Calculated properties

Task: estimate the BLYP result for hexagonal TiHf₅Zr₃ (space group P6̄2m) (remark: doubtful: it includes the strain energy of another functional's geometry).
Answer: mixing enthalpy with respect to P6/mmm TiZr₈ and P6/mmm TiHf₈ -12.55 meV atom⁻¹